bare W(110), reaction Mo(cht)(CO)3 → C10H7MoO3* + H* (by C-H scission; Mo(cht)(CO)3 = tricarbonyl(cycloheptatriene)molybdenum) at a full inhibitor layer of butanal (bound by butanal → C4H7O* + ½ H2; 4.0 per nm²), less one molecule per cell,, 1.48 nm² cell by r²SCAN+rVV10 (remark: not checked against measurements; the inhibitors move aside, over an unknown barrier) → E$_{TS}$ relative to the separated reactants -0.07 eV, energy barrier with respect to the adsorbed state 3.13 eV, change in transition-state energy on inhibition, inhibited minus uninhibited, most favourable site on each surface 6.05 eV
a-HfO$_2$ with a surface OH coverage of 6.7 per nm², reaction [C3H4F3S]* + HfCl4 → Cl* + [C3H4F3S]HfCl3 at a full inhibitor layer of CF3C2H4SH (bound by CF3C2H4SH + OH* → C3H4SF3* + H2O; 3.3 per nm²), less one molecule per cell,, in-plane cell area 1.19 nm² by optB88-vdW//r²SCAN+rVV10 (remark: not checked against measurements; from a constrained structure, not a true saddle; one patch of a glass that a learned potential made; the constraint may raise the top; the products lie above the transition state) → E$_{TS}$ relative to the separated reactants 0.04 eV